compound & symmetry & theory & remark & result \\
\hline
stannite-type Cu₂ZnSiTe₄ & - & r2SCAN + spin-orbit coupling & The undoped crystal's own electrons and holes change the coefficient by 10 μV/K or more up to 10¹⁹ per cm³ at 600 K and up to 10¹⁹ at 900 K, and the second set's often at heavier doping and lower temperature too. Those values, of which some even have their sign reversed, hang on the gap, and on giving electrons and holes the same relaxation time. r2SCAN usually makes a gap too narrow. HSE06 gives these bands a gap of 0.84 eV & undoped carriers of each sign (300 K) 7.4e+15 per cm³; undoped carriers of each sign (600 K) 7.7e+17 per cm³; undoped carriers of each sign (900 K) 5.2e+18 per cm³ \\
cubic cesium potassium antimonide & - & r2SCAN + spin-orbit coupling & - & undoped carriers of each sign (900 K) 1.1e+16 per cm³ \\
MgBe2P2 & P-3m1 & HSE06 + spin-orbit coupling & - & undoped carriers of each sign (600 K) 1.8e+14 per cm³; undoped carriers of each sign (900 K) 2.1e+16 per cm³ \\
PdSnSe₃ & C2/m & HSE06 + spin-orbit coupling & - & undoped carriers of each sign (900 K) 1.4e+16 per cm³ \\
hexagonal diamond Si & P63/mmc & r2SCAN + spin-orbit coupling & The undoped crystal's own electrons and holes change the coefficient by 10 μV/K or more up to 10¹⁸ per cm³ at 600 K and up to 10¹⁹ at 900 K, and the second set's often at heavier doping and lower temperature too. Those values, of which some even have their sign reversed, hang on the gap, and on giving electrons and holes the same relaxation time. r2SCAN usually makes a gap too narrow. HSE06 gives these bands a gap of 0.95 eV & undoped carriers of each sign (300 K) 1.6e+14 per cm³; undoped carriers of each sign (600 K) 1.6e+17 per cm³; undoped carriers of each sign (900 K) 2.2e+18 per cm³ \\
Sr₄Bi₂O & I4mm & r2SCAN + spin-orbit coupling & The undoped crystal's own electrons and holes change the coefficient by 10 μV/K or more up to 10¹⁸ per cm³ at 900 K, and the second set's often at heavier doping and lower temperature too. Those values hang on the gap, and on giving electrons and holes the same relaxation time. r2SCAN usually makes a gap too narrow. HSE06 gives these bands a gap of 0.88 eV & undoped carriers of each sign (600 K) 1.1e+16 per cm³; undoped carriers of each sign (900 K) 2.8e+17 per cm³ \\
Sr₂BiGaO₆ & I4/m & r2SCAN + spin-orbit coupling & The undoped crystal's own electrons and holes change the coefficient by 10 μV/K or more up to 10¹⁹ per cm³ at 900 K, and the second set's often at heavier doping and lower temperature too. Those values hang on the gap, and on giving electrons and holes the same relaxation time. r2SCAN usually makes a gap too narrow. HSE06 gives these bands a gap of 1.80 eV & undoped carriers of each sign (600 K) 8.1e+15 per cm³; undoped carriers of each sign (900 K) 3.9e+17 per cm³ \\
PdPtS₂ & Pmmm & r2SCAN + spin-orbit coupling & The undoped crystal's own electrons and holes change the coefficient by 10 μV/K or more up to 10¹⁹ per cm³ at 300 K, up to 10²⁰ at 600 K and up to 10²⁰ at 900 K, and the second set's often at heavier doping and lower temperature too. Those values hang on the gap, and on giving electrons and holes the same relaxation time. r2SCAN usually makes a gap too narrow. HSE06 gives these bands a gap of 0.96 eV & undoped carriers of each sign (300 K) 1.2e+18 per cm³; undoped carriers of each sign (600 K) 2e+19 per cm³; undoped carriers of each sign (900 K) 7.2e+19 per cm³ \\
kesterite Cu₂BeSnSe₄ & - & HSE06 + spin-orbit coupling & - & undoped carriers of each sign (600 K) 5e+14 per cm³; undoped carriers of each sign (900 K) 5e+16 per cm³ \\
Ba₂AgSi₃ & Fddd & HSE06 + spin-orbit coupling & - & undoped carriers of each sign (300 K) 1.7e+18 per cm³; undoped carriers of each sign (600 K) 2.7e+19 per cm³; undoped carriers of each sign (900 K) 9.6e+19 per cm³ \\
LaZnSbO & P4/nmm & r2SCAN + spin-orbit coupling & The undoped crystal's own electrons and holes change the coefficient by 10 μV/K or more up to 10¹⁹ per cm³ at 300 K, up to 10²⁰ at 600 K and up to 10²⁰ at 900 K, and the second set's often at heavier doping and lower temperature too. Those values, of which some even have their sign reversed, hang on the gap, and on giving electrons and holes the same relaxation time. r2SCAN can close a real gap. HSE06 gives these bands a gap of 0.36 eV & undoped carriers of each sign (300 K) 4.8e+18 per cm³; undoped carriers of each sign (600 K) 1.6e+19 per cm³; undoped carriers of each sign (900 K) 3.4e+19 per cm³ \\
Mg₂TiIr₅B₂ & P4/mbm & r2SCAN + spin-orbit coupling & The undoped crystal's own electrons and holes change the coefficient by 10 μV/K or more up to 10²¹ per cm³ at 300 K, up to 10²¹ at 600 K and up to 10²¹ at 900 K, and the second set's often at heavier doping and lower temperature too. Those values hang on the overlap, and on giving electrons and holes the same relaxation time. r2SCAN can close a real gap & undoped carriers of each sign (300 K) 3.9e+21 per cm³; undoped carriers of each sign (600 K) 3.9e+21 per cm³; undoped carriers of each sign (900 K) 3.9e+21 per cm³ \\
TiGeTe₆ & C2/m & HSE06 + spin-orbit coupling & - & undoped carriers of each sign (300 K) 1.6e+15 per cm³; undoped carriers of each sign (600 K) 6.6e+17 per cm³; undoped carriers of each sign (900 K) 7.3e+18 per cm³ \\
CuIn₄SbS₈ & R3m & r2SCAN + spin-orbit coupling & The undoped crystal's own electrons and holes change the coefficient by 10 μV/K or more up to 10²⁰ per cm³ at 300 K, up to 10²⁰ at 600 K and up to 10²¹ at 900 K, and the second set's often at heavier doping and lower temperature too. Those values, of which some even have their sign reversed, hang on the gap, and on giving electrons and holes the same relaxation time. r2SCAN usually makes a gap too narrow. HSE06 gives these bands a gap of 0.36 eV & undoped carriers of each sign (300 K) 9.5e+18 per cm³; undoped carriers of each sign (600 K) 3e+19 per cm³; undoped carriers of each sign (900 K) 5.6e+19 per cm³ \\
terbium disulfide & P2₁/c & r2SCAN + spin-orbit coupling & The undoped crystal's own electrons and holes change the coefficient by 10 μV/K or more up to 10¹⁸ per cm³ at 600 K and up to 10¹⁹ at 900 K, and the second set's often at heavier doping and lower temperature too. Those values hang on the gap, and on giving electrons and holes the same relaxation time. r2SCAN usually makes a gap too narrow. In the DFT code and without spin-orbit coupling, HSE06 gives these bands a gap of 1.06 eV & undoped carriers of each sign (600 K) 1.1e+17 per cm³; undoped carriers of each sign (900 K) 1.6e+18 per cm³ \\
yttrium nitride & P6₃/mmc & r2SCAN + spin-orbit coupling & - & undoped carriers of each sign (600 K) 8e+14 per cm³; undoped carriers of each sign (900 K) 5.7e+16 per cm³ \\
CuGaTeS & Cc & r2SCAN + spin-orbit coupling & The undoped crystal's own electrons and holes change the coefficient by 10 μV/K or more up to 10¹⁸ per cm³ at 900 K, and the second set's often at heavier doping and lower temperature too. Those values hang on the gap, and on giving electrons and holes the same relaxation time. r2SCAN usually makes a gap too narrow. HSE06 gives these bands a gap of 1.55 eV & undoped carriers of each sign (600 K) 2.5e+15 per cm³; undoped carriers of each sign (900 K) 1.2e+17 per cm³ \\
tetraarsenic triselenide & R-3m & r2SCAN + spin-orbit coupling & The undoped crystal's own electrons and holes change the coefficient by 10 μV/K or more up to 10¹⁹ per cm³ at 300 K, up to 10²⁰ at 600 K and up to 10²⁰ at 900 K, and the second set's often at heavier doping and lower temperature too. Those values, of which some even have their sign reversed, hang on the gap, and on giving electrons and holes the same relaxation time. r2SCAN usually makes a gap too narrow. HSE06 gives these bands a gap of 0.14 eV & undoped carriers of each sign (300 K) 3.4e+18 per cm³; undoped carriers of each sign (600 K) 2.4e+19 per cm³; undoped carriers of each sign (900 K) 6.4e+19 per cm³ \\
BaPt₂P₃ & P2₁/c & HSE06 + spin-orbit coupling & - & undoped carriers of each sign (300 K) 2.9e+15 per cm³; undoped carriers of each sign (600 K) 9.4e+17 per cm³; undoped carriers of each sign (900 K) 9.7e+18 per cm³ \\
Ge5Te4Se & I4/mmm & HSE06 + spin-orbit coupling & - & undoped carriers of each sign (300 K) 2.5e+16 per cm³; undoped carriers of each sign (600 K) 1.8e+18 per cm³; undoped carriers of each sign (900 K) 1.3e+19 per cm³ \\
Tb₃WB₇ & Cmcm & r2SCAN + spin-orbit coupling & The undoped crystal's own electrons and holes change the coefficient by 10 μV/K or more up to 10²¹ per cm³ at 300 K, up to 10²¹ at 600 K and up to 10²¹ at 900 K, and the second set's often at heavier doping and lower temperature too. Those values, of which some even have their sign reversed, hang on the overlap, and on giving electrons and holes the same relaxation time. r2SCAN can close a real gap. In the DFT code and without spin-orbit coupling, HSE06 gives these bands no gap & undoped carriers of each sign (300 K) 2.4e+20 per cm³; undoped carriers of each sign (600 K) 4.7e+20 per cm³; undoped carriers of each sign (900 K) 7.8e+20 per cm³ \\
Cu2ZnSnS4 & I-42m & HSE06 + spin-orbit coupling & - & undoped carriers of each sign (600 K) 3.9e+14 per cm³; undoped carriers of each sign (900 K) 3.6e+16 per cm³ \\
tetragonal silver indium sulfide & - & HSE06 + spin-orbit coupling & - & undoped carriers of each sign (900 K) 3.6e+15 per cm³ \\
Zr₃Pd₄Bi₂Sb₂ & I-42m & HSE06 + spin-orbit coupling & - & undoped carriers of each sign (300 K) 2e+14 per cm³; undoped carriers of each sign (600 K) 1.7e+17 per cm³; undoped carriers of each sign (900 K) 2.5e+18 per cm³ \\